First-principles data

Ge, S-B pair (SGe–BGe), at the measured lattice, charge +1, C3v symmetry, local vibrational mode: the 2nd highest of 2 by HSE -> ω_harm (64-site cell, 1 k-point) 333 cm^-1
(2×1)-reconstructed Si0.25Ge0.75(001) surface terminated with hydrogen except at the reaction site, band of the wag of H bonded to B and Si (mixed with the motion of the slab's own bonds; twist of BH2 bonded to two Si; one mode per cell) at the reacting site after the step B2H6(g) → BH3* + BH3(g) (at the two atoms of one dimer (bare Si and bare Si)), 2.5 nm² supercell by GGA-PBEsol (remark: the product may have lower forms) -> harmonic normal-mode frequency 415 cm^-1
bixbyite In2O3 (Ia-3), O-O pair (O_i–O_i), charge -2, C1 symmetry, local vibrational mode: the highest of 5, mainly a stretch of O-O by r²SCAN (remark: its lab check passed, but had no case like this) -> mode frequency (harmonic) 894 cm^-1, ω_harm (80-site cell, 1 k-point) 900 cm^-1, harmonic vibrational wavenumber after ¹⁶O → ¹⁸O substitution of both defect O atoms 869 cm^-1, ω_harm (¹⁶O → ¹⁸O at an O 1.50 Å from the defect O) 869 cm^-1
low-cristobalite SiO2(101) (single-silanol coverage: 4.9 nm⁻²), band of the symmetric C-H stretch of CH3 bonded to C (2 modes per cell) at the reacting site after the step O-HfCl3* + iPrOH → O-HfCl2(OiPr)* + HCl (earlier: HfCl4 binds at O-H and loses Cl as HCl), 1.6 nm² supercell by GGA-PBEsol (remark: such values missed their lab check in r2SCAN+rVV10; another conformer than in r2SCAN+rVV10; the product may have lower forms) -> intensity-weighted mean harmonic frequency 2954 cm^-1
(0001)-oriented β-Si3N4 with 6.0 NH2 and 6.0 NH surface species per nm², band of the N-H stretch of NH bonded to Hf and N (one mode per cell) at the reacting site after the step N-HfCl3* + N2H4 → N-HfCl2(NHNH2)* + HCl (earlier: HfCl4 binds at N-H and loses Cl as HCl), 1.5 nm² supercell by rev-vdW-DF2 (remark: such values missed their lab check in r2SCAN+rVV10; the product may have lower forms) -> harmonic normal-mode frequency 3358 cm^-1
bare Ru(0001), band of the rock of CH3 bonded to N (mixed with the N-C stretch of CH2 bonded to N and Ru; the higher in wavenumber of 2 such; one mode per cell) at the reacting site after the step NMe2* → MeN=CH2* + H* (earlier: NMe2 is adsorbed alone), 1.0 nm² cell by r²SCAN+rVV10 (remark: such values missed their lab check in r2SCAN+rVV10; the product may have lower forms) -> harmonic normal-mode frequency 1193 cm^-1
Si(110) slab with H atoms on the remaining surface sites, band of the Si-H stretch of SiH bonded to three Si (one mode per cell) at the reacting site after the step Ge2H6(g) → Ge2H5* + H* (at two bonded surface atoms (bare Si and bare Si)), 1.3 nm² supercell by r²SCAN+rVV10 (remark: the product may have lower forms) -> harmonic normal-mode frequency 2139 cm^-1, Morse-corrected vibrational frequency 2059 cm^-1, harmonic frequency with H replaced by D 1539 cm^-1
hydroxylated α-Al2O3(0001) slab bearing 15.3 bridging OH per square nanometer of surface, band of the bend of OH bonded to two Al (the higher in wavenumber of 2 such; one mode per cell) at the reacting site after the step O-H* + Ru(EtCp)2 → O-Ru(EtCp)* + EtCpH, 1.4 nm² supercell by r²SCAN+rVV10 (remark: such values missed their lab check in r2SCAN+rVV10; the product may have lower forms; less sure, as it couples to atoms that were held) -> harmonic normal-mode frequency 799 cm^-1
OH/H-terminated AlN(10-10) (one OH on each surface Al, one H on each surface N), band of the bend of NH bonded to three Al (the lower in wavenumber of 2 such; 3 modes per cell) at the reacting site before the step O-H* + MoO2Cl2 → O-MoO2Cl* + HCl, 0.9 nm² supercell by GGA-PBEsol -> intensity-weighted mean harmonic frequency 932 cm^-1
OH-terminated amorphous InGaZnO4 (6.9 OH nm⁻²), band of the bend of OH bonded to Ga and In (the higher in wavenumber of 2 such; one mode per cell) at the reacting site after the step O-Si(SiCl3)Cl2* + H2O → O-Si(SiCl3)Cl(OH)* + HCl (earlier: Si2Cl6 binds at O-H and loses Cl as HCl; SiCl3 = trichlorosilyl), 1.2 nm² supercell by GGA-PBEsol (remark: such values missed their lab check in r2SCAN+rVV10; one small patch, and a learned potential made the glass; another conformer than in r2SCAN+rVV10; the product may have lower forms) -> harmonic normal-mode frequency 984 cm^-1
C (Fd-3m), Ge on C's site next to interstitial C, charge -1, Cs symmetry, local vibrational mode: the highest of 5 found about its light atoms, mainly a stretch of C-C by RPBE at r²SCAN's lattice (remark: the defect has a further local mode, which wasn't calculated) -> mode frequency (harmonic) 1828 cm^-1
C-type Y2O3, Hf-Al pair (HfY–AlY), charge 0, C1 symmetry, local vibrational mode: the highest of 2 found about its light atoms, mainly a stretch of O-Al by r²SCAN (remark: its lab check passed, but had no case like this) -> mode frequency (harmonic) 692 cm^-1
wurtzite GaN (P63mc), Zn on Ga's site next to interstitial F, charge 0, C1 symmetry, local vibrational mode: the highest of 2, mainly a stretch of N-F by r²SCAN (remark: the structure may be metastable in r2SCAN; may lie within the host's longitudinal optical band) -> mode frequency (harmonic) 766 cm^-1, ω_harm (72-site cell, 1 k-point) 771 cm^-1, harmonic wavenumber after ¹⁴N → ¹⁵N isotope substitution at an N site 1.52 Å from the defect F atom 759 cm^-1
2H-MoS2, N-C pair (NS–CS), 2H polytype, at the measured lattice, charge -1, C3v symmetry, local vibrational mode: the 4th highest of 4, mostly of atoms other than the defect's N and C, in a phonon gap by r²SCAN (remark: its lab check passed, but had no case like this) -> mode frequency (harmonic) 248 cm^-1, ω_harm (¹²C → ¹³C at the defect's C) 247 cm^-1
OH-terminated amorphous HfO2 (6.7 OH nm⁻²), band of the bend of OH bonded to two Hf (the 2nd highest in wavenumber of 4 such; one mode per cell) at the reacting site after the step O-H* + MoO2Cl2 → O-MoO2Cl* + HCl, 1.2 nm² supercell by GGA-PBEsol (remark: such values missed their lab check in r2SCAN+rVV10; one small patch, and a learned potential made the glass; the product may have lower forms) -> harmonic normal-mode frequency 788 cm^-1
c-BAs, H-C pair (H_i–C_As), charge 0, C3v symmetry, local vibrational mode: the 9th highest of 9, degenerate, in a phonon gap by r²SCAN (remark: its lab check passed, but had no case like this) -> mode frequency (harmonic) 423 cm^-1, ω_harm (¹²C → ¹³C at the defect's C) 417 cm^-1, harmonic wavenumber ω for ¹⁰B labeling of a single ¹¹B site located 1.42 Å from the defect H atom 433 cm^-1
CuAu-I ordered InGaAs2 (P-4m2), Be on Ga's site next to a vacancy of As, In and Ga in alternate (001) planes (the real alloy is mostly random), charge 0, Cs symmetry, local vibrational mode: the 2nd highest of 3 by HSE06 at r²SCAN's lattice -> ω_harm (64-site cell, 1 k-point) 528 cm^-1
β-Ga2O3 (C2/m), N-Mg pair (NO–MgGa), charge +3, at a 6-fold site of Ga and a 3-fold site of O, C1 symmetry, local vibrational mode: the 2nd highest of 2, an asymmetric O-N-O stretch by r²SCAN (remark: its lab check passed, but had no case like this) -> mode frequency (harmonic) 961 cm^-1, harmonic vibrational frequency with the defect's ¹⁴N replaced by ¹⁵N 940 cm^-1
4H-SiC(0001), with one OH on each top Si atom, band of the Si-O stretch of OH bonded to Si (mixed with the bend of OH bonded to Si; motion of the slab's own bonds; 9 modes per cell) at the reacting site after the step O-H* + HfCl4 → O-HfCl3* + HCl, 1.0 nm² cell by GGA-PBEsol (remark: an idealized termination; the product may have lower forms) -> intensity-weighted mean harmonic frequency 872 cm^-1
O/W(110) (2×1), 0.5 ML in threefold hollow sites, band of the torsion of CH3 bonded to N (mixed with the W-N stretch of N bonded to two C and two W; one mode per cell) at the reacting site after the step SiMe3(NMe2) → SiMe3* + NMe2*, 1.1 nm² supercell by GGA-PBEsol (remark: such values missed their lab check in r2SCAN+rVV10; the product may have lower forms; less sure, as it couples to atoms that were held) -> harmonic normal-mode frequency 351 cm^-1
GaP, H-O pair (H_i–O_P), charge +2, Cs symmetry, local vibrational mode: the 2nd highest of 4, a bend or wag of H across its bond to O by RPBE at r²SCAN's lattice -> ω_harm (64-site cell, 1 k-point) 955 cm^-1
bare Mo(110), band of the symmetric C-H stretch of CH3 bonded to N (one mode per cell) at the reacting site after the step SiMe3(NMe2) → SiMe3* + NMe2*, 1.1 nm² cell by r²SCAN+rVV10 (remark: such values missed their lab check in r2SCAN+rVV10; the product may have lower forms) -> harmonic normal-mode frequency 2886 cm^-1, Morse-corrected vibrational frequency 2749 cm^-1, harmonic frequency with H replaced by D 2080 cm^-1
zincblende ZnS (F-43m), S antisite on the Zn site (SZn), charge +2, Cs symmetry, further mode above the host's phonon bands: the 4th highest of 7 calculated, largest on an S with 4 Zn as neighbours by r²SCAN (remark: the structure may be metastable in r2SCAN; the ground state's spin is unsure; the defect has a further local mode, which wasn't calculated) -> mode frequency (harmonic) 378 cm^-1
A-type La2O3, H interstitial (H_i), charge -1, D3d symmetry, local vibrational mode: the highest of 3, 2-fold degenerate by PBEsol at r²SCAN's lattice -> ω_harm (70-site cell, 1 k-point) 958 cm^-1